Calculated properties

Within r²SCAN, a Ga atom (bonded to 4 O; 3.94 Å from the defect) at an O vacancy holding one H (charge +1; as H on metal; the missing O was bonded to 2 In and 1 Zn; nearest metals In at 2.1 Å, In at 2.1 Å, Zn at 2.3 Å, Ga at 2.9 Å and Zn at 3.1 Å) in amorphous InGaZnO4 (remark: not checked against measurements; a learned potential made the glass; the structure isn't a minimum in HSE06; without the cell's charged background, about 0.2 eV higher per unit of positive charge; with the core hole its sign may differ) is found to have an initial-state ΔBE(Ga 1s) vs. the Ga mean in the defect-free film of -0.36 eV and a Ga 1s binding energy shift without final-state effects, relative to the same atom in the absence of the defect of -0.05 eV.